Simulation summary

[HSE06 on r²SCAN geometries] amorphous oxide of Ga and Zn in the atomic ratio 5:1, O atom (neighbours Ga at 1.86 Å (which has 4 O), Ga at 1.90 Å (3 O), Ga at 1.92 Å (5 O); 3.07 Å from the defect) at an O vacancy holding one H (charge 0; as H on metal; the missing O was bonded to 3 Ga and 1 Zn; nearest metals Ga at 1.6 Å, Ga at 1.9 Å, Ga at 2.0 Å, Zn at 2.6 Å and Ga at 3.5 Å) (remark: not checked against measurements; a learned potential made the glass; this form is never the stable one in HSE06): ¹⁷O isotropic hfcc = -60.7 MHz, smallest-magnitude principal component of the oxygen-17 hyperfine interaction = -46.2 MHz, intermediate-magnitude principal value of the ¹⁷O hyperfine tensor = -46.3 MHz, principal value of A(¹⁷O) with the largest magnitude = -89.6 MHz